DFT results

When a surface W atom (bonded to 10 W, and to N of the adsorbate; 0.1 Å above the adsorbate-free surface's top heavy atom; one of 4 alike) beside the adsorbed product of the step N2H4 → NH2* + NH2* (N2H4 dissociates at its N-N bond) on adsorbate-free W(110) (coverage 0.88 per nm²) is calculated with r2SCAN on r2SCAN+rVV10 geometries (remark: the product may have lower forms), the ground-state Bader charge of W is 0.28 e, the final-state Bader charge of W, including the core-hole charge is -0.29 e and the spread of the W 4f7/2 initial-state shifts across like atoms (highest minus lowest) is 0.09 eV.
When an extra W atom in fluorosilicate glass (SiOF) with 7% F (charge +1, mean over cells' lowest sites) is calculated with r²SCAN (remark: the glass is a bond-switching model), the Bader charge of W is 1.44 e and the total magnetisation is 3 Bohr magnetons.